DFT results

formula  symmetry  theory  remark  hole effective mass (harmonic mean over directions) [m_0]
Ba2ScNbO6  Pmm2, no. 25  rSCAN  doubtful  1.689